## FeB-type HfSi, dilute Sb dopant
DFT-r2SCAN results
remark: it replaces Si; with a chemical potential of -0.93 eV for the replaced atom
solution energy referenced to the solute's elemental chemical potential: 1.12 eV

## FeB4 (Pnnm), dilute Ti solute on Fe's site
DFT-r2SCAN results
remark: with a chemical potential of -0.53 eV for the replaced atom
solution energy referenced to the solute's elemental chemical potential: -1.48 eV

## IrSn4 (P3121), dilute Mn solute
DFT-r2SCAN results
remark: it replaces Sn; with a chemical potential of 0.0 eV for the replaced atom
solution energy referenced to the solute's elemental chemical potential: -0.15 eV

## Ti4C3N (Pm-3m), dilute Si solute
DFT-r2SCAN results
remark: it replaces Ti; with a chemical potential of -2.0 eV for the replaced atom
solution energy referenced to the solute's elemental chemical potential: 2.28 eV

## ε-SnAg₃ (Pmmn), dilute Co dopant
DFT-r2SCAN results
remark: it replaces Ag; with a chemical potential of 0.0 eV for the replaced atom
solution energy referenced to the solute's elemental chemical potential: 0.95 eV

## tetragonal NbTiN₂ (P4/mmm), dilute O dopant on a N site
DFT-r2SCAN results
remark: with a chemical potential of -2.2 eV for the replaced atom
solution energy referenced to the solute's elemental chemical potential: -3.82 eV

## D03 CoFe₃ (Fm3̄m), dilute Pt dopant
DFT-r2SCAN results
remark: it replaces Co; with a chemical potential of -0.46 eV for the replaced atom
solution energy referenced to the solute's elemental chemical potential: -0.87 eV

## B2 AlNi (Pm3̄m), dilute Au dopant
DFT-r2SCAN results
remark: it replaces Ni; with a chemical potential of -0.83 eV for the replaced atom
solution energy referenced to the solute's elemental chemical potential: 0.37 eV

## SrCo2Ge2 (I4/mmm), dilute B solute on Ge's site
DFT-r2SCAN results
remark: with a chemical potential of -0.37 eV for the replaced atom
solution energy referenced to the solute's elemental chemical potential: 0.46 eV

## monoclinic Ir₂La₅ (C2/c), dilute Sc dopant
DFT-r2SCAN results
remark: it replaces La; with a chemical potential of -0.07 eV for the replaced atom
solution energy referenced to the solute's elemental chemical potential: -0.06 eV

## Re3As7 (Im-3m), dilute In solute
DFT-r2SCAN results
remark: it replaces As; with a chemical potential of 0.0 eV for the replaced atom
solution energy referenced to the solute's elemental chemical potential: -0.77 eV

## orthorhombic Sc₄GeS₂ (Cmcm), dilute B dopant on a S site
DFT-r2SCAN results
remark: with a chemical potential of -4.25 eV for the replaced atom
solution energy referenced to the solute's elemental chemical potential: -1.09 eV

## hexagonal Ga₅CoSc₃ (P6̄2m), dilute Zr dopant
DFT-r2SCAN results
remark: it replaces Sc; with a chemical potential of -1.4 eV for the replaced atom
solution energy referenced to the solute's elemental chemical potential: -1.48 eV

## ZrCoGa (P-62m), dilute V solute
DFT-r2SCAN results
remark: it replaces Ga; with a chemical potential of -0.96 eV for the replaced atom
solution energy referenced to the solute's elemental chemical potential: 0.21 eV

## Nb, dilute Ag dopant
DFT-r2SCAN results
remark: it replaces Nb
solution energy referenced to the solute's elemental chemical potential: 0.54 eV
E_sol at the solubility limit: 0.54 eV
volume difference relative to the pure host: -1.4 Å³ per solute atom
vacancy–solute binding energy at the most strongly binding neighbor site: 0.30 eV

## Fe7C3 (Pnma), dilute O solute on C's site
DFT-r2SCAN results
remark: with a chemical potential of 0.0 eV for the replaced atom
solution energy referenced to the solute's elemental chemical potential: -1.25 eV